Computed values

BaCdBiF (P4/nmm) by r2SCAN+rVV10 → electron mass (in the ab plane) 0.13 m_e, electron mass (along c) 3.3 m_e
Zr(H2PO4)(PO4)·2H2O (P21) by r2SCAN+rVV10 → gap slope with pressure 63.1 meV/GPa, computed gap slope with log volume -1.54 eV, computed least direct gap slope with log volume -1.63 eV, hydrostatic bulk modulus 24.4 GPa
HoNiB4 (I4/mmm) by r²SCAN → absorption of a small sphere in water (400 to 700 nm) 18 μm²/μm³, absorption of a small sphere in water (700 to 1350 nm) 6.2 μm²/μm³
Sc6Pt5Sn (P2/m) by r²SCAN → reflectance (450 nm) 28 %, reflectance (550 nm) 40 %, reflectance (633 nm) 53 %, reflectance (650 nm) 55 %
Zr2Pd8Si (Immm) by r²SCAN → states at the Fermi level 0.32 per eV per atom
Zn(H2PO4)2·2H2O (P2_1/c) by r²SCAN → r2SCAN gap without the coupling 5.71 eV
La5Ni (Cm) by r²SCAN → plasma frequency 2.24 eV, rms Fermi velocity 2.54 ×10⁵ m/s, resistivity times mean free path 27.2 ×10⁻¹⁶ Ω m², lowest plasma frequency 1.70 eV, highest plasma frequency 2.61 eV, resistivity times mean free path along best axis 20.6 ×10⁻¹⁶ Ω m²
C13H8Br2O (Ccc2) by r2SCAN+rVV10 → field gradient Vzz (O) -17.9 ×10²¹ V/m², field gradient's asymmetry (O) 0.22, quadrupole coupling size (O) 11.1 MHz, highest NQR line (O) 3.29 MHz, field gradient Vzz (Br) 73.9 ×10²¹ V/m², field gradient's asymmetry (Br) 0.12
TaCoNiRu (Pmmm) by r²SCAN → volume 13.0 Å³ per atom
CsTbZnSe3 (Cmcm) by r2SCAN+rVV10 → electron density of states mass 0.88 m_e, effective density of conduction states at 300 K 2.1e+19 per cm³, distance to the next conduction band 0.24 eV, hole mass 0.67 m_e, hole density of states mass 1.2 m_e, effective density of valence states at 300 K 3.2e+19 per cm³
Sc4CoPt2Zn (R-3m) by r²SCAN → quadrupole coupling size (Zn) 0.781 MHz, highest NQR line (Zn) 0.233 MHz
LaMg5Ni (Cmcm) by r²SCAN → elastic constant (C11) 71.9 GPa, elastic constant (C12) 29.8 GPa, elastic constant (C13) 41.4 GPa, elastic constant (C22) 90.6 GPa, elastic constant (C23) 26.7 GPa, elastic constant (C33) 63.7 GPa
YCo4Al8 (I4/mmm) by r²SCAN → site moments (Y) -0.05 μB, site moments (Co) 0.84 μB
Sr2Au6SnSi (Pmmn) by r²SCAN → states at the Fermi level 0.36 per eV per atom
NdClF2 (Cmcm) by r²SCAN → electron effective mass 0.94 electron masses
SrVO3 (P2_1/m) by r2SCAN+U → mean Bader charge (Sr) 1.65 e, mean Bader charge (V) 2.11 e, mean Bader charge (O) -1.26 e
Pb3Bi2Po2S4 (R-3m) by r2SCAN+rVV10 → electron density of states mass 0.11 m_e, effective density of conduction states at 300 K 9.1e+17 per cm³, distance to the next conduction band 0.74 eV, hole mass 0.18 m_e, hole density of states mass 0.16 m_e, effective density of valence states at 300 K 1.7e+18 per cm³
FrWF6 (C2/c) by r2SCAN+U → mean Bader basin volume (Fr) 40.4 Å³, mean Bader basin volume (W) 9.5 Å³, mean Bader basin volume (F) 17.2 Å³
ScCoGe (P-62m) by r²SCAN → colour CIELAB (L*) 75, colour CIELAB (a*) 1, colour CIELAB (b*) -2, colour CIELAB (C*) 3
Sr3Cr2HfO9 (C2) by r2SCAN+U → distance to the next valence band of its spin 0.03 eV
Hf2IrGe2 (P4/mbm) by r²SCAN → bulk modulus 180 GPa
Sc2TiAl9 (P4/mmm) by r²SCAN → absorption of a small sphere in water (400 to 700 nm) 11 μm²/μm³, absorption of a small sphere in water (700 to 1350 nm) 6.0 μm²/μm³
K4TiO4 (P-1) by r²SCAN → volume 18.9 Å³ per atom
RuW2Se4 (P-1) by r²SCAN → gap slope with pressure -13.6 meV/GPa, computed gap slope with log volume 0.68 eV, computed least direct gap slope with log volume 1.22 eV, hydrostatic bulk modulus 49.8 GPa